First-principles data

formula	space group	case	functional	remark	result	observed
Pb2SSe	R-3m	neutral S interstitial, 28-atom cell, from the pure elements	GGA-PBE	-	defect formation energy 1.28 eV	-
InO3Sc	No. 155	-	GGA-PBE	-	hole mass (harmonic mean over directions) 1.386 m_e	-
GeSb2Te4	No. 160	two-dimensional crystal, 1-layer slab	r2SCAN+rVV10	doubtful	electron affinity 4.17 eV	-
AlN2W	No. 156	(11-20)-oriented surface, 4.5 Å slab	GGA-PBE	doubtful: it includes the strain energy of another functional's geometry	surface energy 1.65 J/m²	-
O5Ta2	No. 65	(110)-oriented surface, 11.1 Å slab	GGA-PBEsol	-	electron affinity 4.11 eV	O5Ta2 (phase not stated): electron affinity 3.3 eV
GeSiW	No. 63	(100)-oriented surface, 4.6 Å slab	LDA	doubtful	density of states within about 0.2 eV of the Fermi level 0.876 states/eV per atom	-
B4Co2Mo	No. 71	(001)-oriented surface, 6.2 Å slab	GGA-PBE	-	work function 5.04 eV	-
BGaN2	No. 156	(11-20)-oriented surface, 4.3 Å slab	LDA	-	ionization potential 5.49 eV	-
CMoNTa	No. 187	(11-20)-oriented surface, 4.4 Å slab	GGA-PBEsol	-	density of states within about 0.2 eV of the Fermi level 0.652 states/eV per atom	-
GeN8Si5	No. 82	Bi-on-Si substitution (site 2 of 2), substitution level 1/10	LDA	-	lattice constant a 6.560 Å; lattice constant c 6.710 Å; mean distance from the doped site to its 4 nearest neighbours 2.176 Å; change in volume per atom 5.947 %	-
η-AuSn4	Ccce	-	GGA-PBE	-	density of states within about 0.2 eV of the Fermi level 0.440 states/eV per atom	-
GeSSnTe	No. 160	(11-20)-oriented surface, 8.3 Å slab	GGA-PBEsol	-	surface energy 0.29 J/m²	-